PBEsol on HSE06 geometries gives the scandium–silicon complex (ScAl–SiAl) in aluminium nitride (charge 0, spin 1/2, about C1 symmetry, nucleus: Al with 4 N at 1.86 to 1.91 Å, 5.29 Å from the atom with the most spin) (remark: the isotropic part lacks core polarization) a ²⁷Al Fermi contact coupling A_iso of 41.2 MHz and a ²⁷Al anisotropic hyperfine constant b (A∥ = a + 2b) of 1.30 MHz.